Task: estimate the HSE06 result for a Nb_Pt (q = 0) center (next to 2 Nb and 10 Pt) in intermetallic NbPt7 (C2/m) (32-atom host supercell).
Answer: N(E) within ~0.4 eV of E_F 0.526 states/eV per atom